Simulation summary

crystal; space group; case; functional; remark; result
Ta3W4; I4/mmm; (101) surface, 9.5 Å film; DFT-PBEsol; -; calculated band gap 0.00 eV
MgLa2SiO6; I4/m, tetragonal; (1 0 0)-oriented surface, 10.7-Å-thick slab; DFT-PBEsol; -; electron affinity 2.50 eV
NiC4N2H8O4; C2/m; sheet, 2 layers; vdW-DF2; -; net moment 0.11 μB per atom
B2 PdAl; -; Bi incorporated on the Al sublattice, 1 out of 16; DFT-PBEsol; -; density of states within about 0.4 eV of the Fermi level 0.325 states/eV per atom
AuAl; Pnma, orthorhombic; (1 0 0)-oriented surface, 12.4-Å-thick slab; DFT-HSE06; doubtful; density of states within about 0.2 eV of the Fermi level 0.299 states/eV per atom
rock-salt InAs; -; Cu incorporated on the In sublattice, 1 out of 16; optPBE-vdW; -; density of states within about 0.4 eV of the Fermi level 0.584 states/eV per atom
Mn5Al; Cmmm; -; MACE-MPA-0 (machine-learned potential); without LO-TO splitting; top optical phonon 295 cm⁻¹
Zr4VC2N3; Imm2, orthorhombic; neutral C on the N site (site 3 of 3), 30-atom supercell, referenced to the pure elements; vdW-DF2; doubtful: it includes the strain energy of another functional's geometry; defect formation energy 1.57 eV